{"formula": "NbCrSi", "sg": "Pnma, #62", "xc": "r2SCAN meta-GGA", "remark": "With all its spins parallel, the crystal lies 168 meV per spin above this order in r2SCAN, which is far less than in the model. So its spins don't follow the model, and none of these values can be relied on", "T_N [K]": 1360, "MFA critical temperature T_c [K]": 1980, "paramagnetic Curie temperature θ_p [K]": -886, "magnon band width [meV]": 517, "highest magnon speed [km s⁻¹]": 130}
{"formula": "C₈H₁₁ClCuN₂O₃S", "sg": "P1̄, #2", "xc": "r2SCAN+rVV10", "N 2p electron count per atom (filled states)": 3.7, "centroid of the occupied N 2p PDOS (E_VBM = 0) [eV]": -5.56, "H 1s electron count per atom (filled states)": 0.7, "centroid of the occupied H 1s PDOS (E_VBM = 0) [eV]": -6.01, "Cu 3d electron count per atom (filled states)": 9.3, "centroid of the occupied Cu 3d PDOS (E_VBM = 0) [eV]": -2.09}
{"formula": "K₃Al₂Sb₃", "sg": "Cmcm, #63", "xc": "r2SCAN+rVV10", "m_h* along c [m_e]": 0.29, "m*_h,b [m_e]": 1.1, "hole effective mass along a [m_e]": 2.9}
{"formula": "NaTlNpF₆", "sg": "P3̄1c, #163", "xc": "r2SCAN+U", "Np 5f electron count per atom (filled states)": 3.6, "centroid of the occupied Np 5f PDOS (E_VBM = 0) [eV]": -0.81, "F 2p electron count per atom (filled states)": 5.5, "centroid of the occupied F 2p PDOS (E_VBM = 0) [eV]": -3.64}
{"formula": "Rb₂PH", "sg": "Pnma, #62", "xc": "r2SCAN+rVV10", "average Bader volume of Rb [Å³]": 32.3, "average Bader volume of P [Å³]": 47.6, "average Bader volume of H [Å³]": 11.2}
{"formula": "PmBiO₄", "sg": "C2/c, #15", "xc": "r2SCAN meta-GGA", "effective mass of electrons [m_e]": 0.40}
{"formula": "AgAl2Se4", "sg": "I-4", "xc": "r2SCAN+rVV10", "Fermi-level DOS projected onto Ag 4d orbitals (per eV per Ag atom)": 0.47, "Fermi-level DOS projected onto Al 3p orbitals (per eV per Al atom)": 0.037, "Fermi-level DOS projected onto Se 4p orbitals (per eV per Se atom)": 0.74}
{"formula": "Ba₂Ag₄AuZn₃", "sg": "P4̄m2, #115", "xc": "r2SCAN meta-GGA", "Fermi-level DOS projected onto Ba 5d orbitals (per eV per Ba atom)": 0.72, "Fermi-level DOS projected onto Ag 4d orbitals (per eV per Ag atom)": 0.034, "Fermi-level DOS projected onto Au 5d orbitals (per eV per Au atom)": 0.055, "Fermi-level DOS projected onto Zn 3d orbitals (per eV per Zn atom)": 0.004}
{"formula": "ZrCoPdIn", "sg": "F-43m", "xc": "r2SCAN + SOC", "anisotropy constant K [MJ/m³]": -0.069, "magnetocrystalline energy [meV per magnetic atom]": -0.029}
{"formula": "Cs₂RbHgH₅", "sg": "I4/mcm, #140", "xc": "r2SCAN meta-GGA", "H 1s electron count per atom (filled states)": 1.6, "centroid of the occupied H 1s PDOS (E_VBM = 0) [eV]": -1.88}
{"formula": "Bi₅Al₂O₁₂", "sg": "C2/m, #12", "xc": "r2SCAN meta-GGA", "Fermi-level DOS projected onto Bi 6s orbitals (per eV per Bi atom)": 0.23, "Fermi-level DOS projected onto Bi 6p orbitals (per eV per Bi atom)": 0.036, "Fermi-level DOS projected onto Al 3p orbitals (per eV per Al atom)": 0.007, "Fermi-level DOS projected onto O 2p orbitals (per eV per O atom)": 0.36}
{"formula": "Ta₂Ru₅B₂P", "sg": "P4/mbm, #127", "xc": "r2SCAN meta-GGA", "cell volume per atom [Å³/atom]": 12}
{"formula": "Cs₃Ag₂PuCl₉", "sg": "P3̄m1, #164", "xc": "r2SCAN+U", "plasma frequency ω_p [eV]": 0.58, "RMS Fermi velocity [×10⁵ m/s]": 1.11, "resistivity–mean free path product (ρλ) [×10⁻¹⁶ Ω m²]": 178, "plasma frequency along the direction where it is lowest [eV]": 0.47, "plasma frequency along the direction where it is highest [eV]": 0.63, "ρλ product along the best axis [×10⁻¹⁶ Ω m²]": 158}
{"formula": "α-iron(II) molybdate", "xc": "r2SCAN+U", "magnetization M [Bohr magnetons per atom]": 0.0}
{"formula": "Rh₃IrGe₄", "sg": "Pm, #6", "xc": "r2SCAN meta-GGA", "cell volume per atom [Å³/atom]": 15}
{"formula": "Ca₅ScIn₆", "sg": "Immm, #71", "xc": "r2SCAN meta-GGA", "average Bader volume of Ca [Å³]": 15.5, "average Bader volume of Sc [Å³]": 14.3, "average Bader volume of In [Å³]": 39.0}